Computed values

- mono-F-terminated Si(100)-(2×1) (one F bonded to each dimer atom), etch step F2(g) → F (on a further Si and a further Si) + F (on a further Si), with the surface's Si-Si parted (the first reaction of F2 near the Ge-Si back bond of (*Si)GeF3; once the site has reacted with 2 F2; Ge in place of the reacting Si atom), surface unit cell of 1.18 nm²: r2SCAN+rVV10 zero-point correction to the adsorption energy before reaction 0.02 eV, zero-point vibrational energy correction to the reaction energy, separated reactants to product 0.06 eV